Calculated properties

In2GeS [I-42d]
functional: HSE
computed E_gap: 0.68 eV